{"compound": "orthorhombic Hf0.5Zr0.5O2 film between (001)-oriented tungsten electrodes, with 6.0 extra oxygen atoms per square nanometer", "system": "added Si atom (bonded to 4 O at 1.60 to 1.70 Å; 3.5 Å into the orthorhombic Hf0.5Zr0.5O2 from the electrode's outer plane that the polarization points towards) at Si on Zr's site (3.5 Å into the orthorhombic Hf0.5Zr0.5O2 from the electrode's outer plane that the polarization points towards) in a stack", "method": "r2SCAN ΔSCF", "remark": "atoms' shifts narrowly missed their lab check; one small model of the interface; the stack has a lower, rebuilt form; atoms move off their sites; the oxide's binding energies are probably too high", "Si 2p XPS peak position in binding energy (E_F = 0, calibrated to one measured peak) [eV]": 103.36}